1. gas-phase dissociative ionization e⁻ + Ru(allyl)I(CO) → Ru(allyl)I + CO⁺ + 2 e⁻: B2GP-PLYP-D3(BJ)//ωB97X-D3(BJ) (remark: not checked against measurements) thermochemical threshold at 0 K 16.45 eV
2. amorphous HfO2 with 6.7 OH per nm², inhibitor layer of benzotriazole (bound by benzotriazole + OH* → C6H4N3* + H2O), 1.19 nm² cell: r2SCAN+rVV10 (remark: this method missed its lab check on layers' densities and losses; one patch of a glass that a learned potential made) θ_sat, until sites run out or further molecules gain over 0.5 eV less than the first 4.2 molecules per nm²
3. elementary step CHCCHCHCC* → CHCCH* + CHCC* on Si-terminated IrSi(011) (b < a < c setting): rev-vdW-DF2 transition-state C–C bond length for the bond being broken 2.35 Å, magnitude of the imaginary vibrational wavenumber at the saddle point, slab kept rigid 370 1/cm, net Bader charge of the adsorbate at the transition state -2.32 e, change in forward activation energy on including zero-point energy -0.13 eV
4. fluorinated ZnO(10-10) in the wurtzite structure, 11.9×10¹⁴ F/cm², ligand transfer F* + GeCl4 → Cl* + GeFCl3, which hands Cl to a top Zn atom (originally bonded to 4 F and 1 O), 1.34 nm² cell: RPBE//r2SCAN+rVV10 (remark: not checked against measurements; the surface is metastable, as it has a lower form) E_ads before reaction (negative = bound) 0.41 eV, reaction energy ΔE = E(separated products) − E(separated reactants) -0.32 eV, reaction energy with products still adsorbed, relative to the separated reactants -0.02 eV, E_des of the gaseous product -0.30 eV
5. GaMe3 adsorbed on Si(111), with one Cl on each top Si atom, coverage 0.87 per nm², intact: HSE06-D3//r2SCAN+rVV10 (remark: not checked against measurements) adsorbate binding energy E_b (more negative = stronger binding) -0.42 eV
6. InGaZnO4 (amorphous, low density, 5.24 g/cm³), In atom (bonded to 5 O at 2.07 to 2.18 Å), defect-free, quenched sample 6: LAK on r2SCAN geometries (remark: such values missed their lab check, which had only other elements; a learned potential made the glass) QCC C_Q for In-115 264 MHz
7. N dopant at the O site of amorphous Ga-Zn-O with cation ratio Ga:Zn = 1:1, at an O site originally bonded to Ga at 1.88 Å, Ga at 1.88 Å, Ga at 1.97 Å: HISS (remark: a learned potential made the glass; not checked against measurements, and a related check on crystals missed; one site in one model) ΔE for filling V_O with ½N2 (q = 0 → -1, E_F = E_CBM, negative if favorable) -1.96 eV, ΔE for filling V_O with ½N2 (q = +2 → -1, E_F = E_CBM, negative if favorable) -3.44 eV
8. reaction Ir(CH2CHCH2)(CO)3* + H* → Ir(CO)3* + CH3CHCH2* on Ir(211) precovered with 5.5 H per nm², 1.82 nm² cell: r2SCAN+rVV10//rev-vdW-DF2 (remark: the same calculation in rev-vdW-DF2 missed its lab check on clean surfaces' barriers; only an estimate, as no saddle converged; the clean surface's value is doubtful) transition-state destabilization relative to the clean surface, both energies referenced to the gas (positive = less stable) 1.25 eV
9. the aqueous equilibrium [Cu(C2H4NO2)(H2O)] ⇌ [Cu(C2H4NO2)(OH)]⁻ + H⁺, ligand, in any protonation state: glycinate: ωB97M-V/SMD//B3LYP-D4 with no outer waters and a literature proton hydration energy (remark: this method missed its lab check; the method's mean absolute error on like measurements is 4.1 log units) acid ionization constant (pK_a) at 25 °C 9.8, standard molar Gibbs energy of reaction at 25 °C 55.9 kJ/mol
10. bare Mo(110), reaction Hhfac → C5HF6O2* + H* (by C-H scission; Hhfac = hexafluoroacetylacetone (enol)), 1.12 nm² cell: r2SCAN+rVV10 Bader charge of the reacting Mo atom at the transition state 0.40 e, Bader charge of the reacting C atom at the transition state -0.45 e, Bader charge of the reacting H atom at the transition state -0.14 e
11. gaseous Co(O)H2, name: dihydridooxocobalt: binary-encounter-Bethe (BEB) theory on Hartree-Fock orbitals with an ωB97M-V threshold (remark: not checked against measurements; Hartree-Fock's electronic state may differ from DFT's; a species has a lower, rearranged form) electron-impact total ionization cross section (TICS) at 10 eV 0.0129 Å², electron-impact total ionization cross section (TICS) at 12 eV 0.155 Å², electron-impact total ionization cross section (TICS) at 15 eV 0.546 Å², electron-impact total ionization cross section (TICS) at 20 eV 1.46 Å², electron-impact total ionization cross section (TICS) at 30 eV 2.94 Å², electron-impact total ionization cross section (TICS) at 50 eV 4.33 Å²
12. α-cristobalite SiO2(101) surface with 4.9 single silanol groups per nm², N atom (bonded to 3 C and Al) of intact adsorbed AlH3(NEtMe2), coverage 0.61 per nm²: r2SCAN+rVV10 d_min(N–C) 1.47 Å, longest N-C bond distance 1.49 Å, N-Al bond distance 2.12 Å, vertical distance above the highest heavy atom of the adsorbate-free surface 3.0 Å
13. an O vacancy near the interface of amorphous SiO2 on amorphous InGaZnO4 (model 2), 0.5 Å into the amorphous InGaZnO4 from interface 2, total charge 0, reaction: among the atoms of the O vacancy + H2, a step that breaks In-Si, Zn-O and H-H and forms In-O, In-O, In-O, In-H, Zn-O, Zn-O and Si-H: DFT-r2SCAN (remark: one path at one site in one model; not checked against measurements) reaction energy, ΔE -1.00 eV
14. chlorine replacing one aluminum atom in the outermost layer of the (110) surface of CoAl terminated by aluminum and cobalt, Cl displaced from the lattice site after relaxation: rev-vdW-DF2 (remark: this method missed its lab check on pure metals) E_f(Cl_Al) vs. HCl(g) − 0.5 H2(g) and solid Al 1.31 eV, segregation energy relative to the equivalent site 4.1 Å below the surface (negative if this site is favored) -3.98 eV
15. splitting of chemisorbed SiCl2CH3 into adsorbed SiClCH3 and a chlorine adatom on Si-terminated NbSi2(10-12): RPBE//rev-vdW-DF2 (remark: not checked against measurements) reaction energy E_rxn, non-interacting separate adsorbates -0.38 eV
16. CpCo(CO)2/purge/SiCl4/purge/H2/purge cycle for thermal CoSi ALD on the Co/Si-terminated CoSi(100) substrate, doses: 10 Pa for 2 s then 100 Pa for 10 s then 100 Pa for 10 s, with 5 s purges: a mean-field microkinetic model on RPBE//rev-vdW-DF2 (worse than guessing on published processes) (remark: this model missed its lab check; growth from the precursor alone may be false; the model has no sink for the precursor's carbon, so any that stays limits growth; no growth of CoSi; that may be false, as this functional puts deposition too far uphill; not yet steady) net Co atom uptake per ALD cycle at 200 °C 0.0084 atoms/nm², net Si atom uptake per ALD cycle at 200 °C 0.00 atoms/nm²